Computed values

orthorhombic Hf₂ZrPt₃Ni₃Zn₃ (Imm2, #44) was studied in DFT (LDA) (remark: doubtful: it includes the strain energy of another functional's geometry), where its HfPtNiZn–ZrPtNiZn mixing energy (F-43m endmembers as reference) equals -0.328 meV atom⁻¹.
Within OFR2, HfZrIr4Ga2 (Cmmm) is found to have a ΔHf of -0.8 eV per atom.
Within optB88-vdW, rhombohedral ordered Cd₀.₈Hg₀.₂S (R3m, #160) is found to have a volume of 26 Å^3/atom.
monoclinic In₂AuBi₃ (Cm, #8) was studied in DFT (r2SCAN), where its lowest optical phonon frequency at Γ (imaginary shown as negative) equals 16.04 cm⁻¹.
Within hybrid DFT (HSE06), orthorhombic cesium lead iodide (CsPbI₃) (Cmcm, #63) (remark: without LO-TO splitting) is found to have an ω_max(Γ) of 104 cm⁻¹.
monoclinic BeZnCd₄Te₆ (Cm, #8) was studied in hybrid DFT (HSE06), where its computed VBM–CBM gap equals 2.0 eV.
orthorhombic SnPtS₄ (Imma, #74) was studied in DFT (r2SCAN), where its ΔHf equals -0.5 eV per atom.
BaAu2Ga (R-3m) was studied in SevenNet-l3i5 (machine-learned potential), where its C44 equals 12.59 GPa, its Poisson's ratio (Voigt–Reuss–Hill average) equals 0.384, its longitudinal sound velocity vl (polycrystalline) equals 2.717 km s⁻¹, its vt (polycrystal) equals 1.177 km s⁻¹ and its θD from the mean sound velocity equals 132.6 K.
Within hybrid DFT (HSE06), orthorhombic Sc₃AlO (Cmmm, #65) is found to have a computed VBM–CBM gap of 0.0 eV.
tetragonal MgNbNi₂ (P4/mmm, #123) was studied in DFT-PBEsol, where its Hill-averaged shear modulus GH equals 59.26 GPa, its Young's modulus (Voigt–Reuss–Hill average) equals 154.7 GPa, its C11 equals 189.0 GPa, its C12 equals 90.34 GPa, its C13 equals 112.0 GPa and its C33 equals 184.1 GPa.
orthorhombic ordered BeHg₀.₅Zn₀.₅Te₂ (Pmm2, #25) was studied in hybrid DFT (HSE06), where its computed minimum vertical band gap equals 2.132 eV.
AsP3Te6 (Pm) was studied in r2SCAN+D3(BJ) (remark: doubtful: the cells may differ in a second way, such as a distortion that only some of them made, so their differences needn't come from the stated change), where its maximum zone-centre phonon frequency ω_max of the modelled cell equals 294.0 cm⁻¹.